{"formula": "MgB7", "sg": "Imma", "xc": "HSE", "ΔE_f [eV atom⁻¹]": -0.15}
{"formula": "skippenite (Bi2TeSe2)", "sg": "R-3m", "experiment": "formation enthalpy = -128 kJ/mol, or -0.265 eV/atom", "xc": "r²SCAN", "ΔE_f [eV atom⁻¹]": -0.34}
{"formula": "Al2TeSe4", "sg": "I4/m", "xc": "r²SCAN+rVV10", "ΔE_f [eV atom⁻¹]": -0.72}
{"formula": "Ca4CoHf5Ti5TaO28", "sg": "P1", "xc": "r²SCAN+rVV10", "ΔE_f [eV atom⁻¹]": -3.46}
{"formula": "RhBi3", "sg": "Pnma", "xc": "r²SCAN+D4", "ΔE_f [eV atom⁻¹]": -0.11}
{"formula": "SrErAl3SiO3N4", "sg": "P63mc", "xc": "r²SCAN", "ΔE_f [eV atom⁻¹]": -2.34}
{"formula": "Lu2CrTh3O12", "sg": "Cmmm", "xc": "r²SCAN", "ΔE_f [eV atom⁻¹]": -3.57}
{"formula": "Ti3W", "sg": "P63/mmc", "xc": "r²SCAN", "ΔE_f [eV atom⁻¹]": 0.20}
{"formula": "Li2Ge2S5", "sg": "Imm2", "xc": "r²SCAN+rVV10", "ΔE_f [eV atom⁻¹]": -0.80}
{"formula": "Fe5Co4Al", "sg": "Amm2", "xc": "r²SCAN", "ΔE_f [eV atom⁻¹]": -0.24}
{"formula": "AuZn2", "sg": "I4/mmm", "xc": "r²SCAN", "ΔE_f [eV atom⁻¹]": -0.17}
{"formula": "Cs3KO", "sg": "P63/mmc", "xc": "r²SCAN", "ΔE_f [eV atom⁻¹]": -0.58}
{"formula": "Ti2NbCdB4", "sg": "P-6m2", "xc": "r²SCAN", "ΔE_f [eV atom⁻¹]": -0.76}
{"formula": "LiMg2In3", "sg": "P4/mmm", "xc": "GGA-PBEsol", "ΔE_f [eV atom⁻¹]": -0.18}
{"formula": "VMoMn2Si2", "sg": "P-62m", "xc": "r²SCAN", "ΔE_f [eV atom⁻¹]": -0.42}
{"formula": "Na2ScIn3Te6", "sg": "P-3m1", "xc": "r²SCAN+rVV10", "ΔE_f [eV atom⁻¹]": -0.84}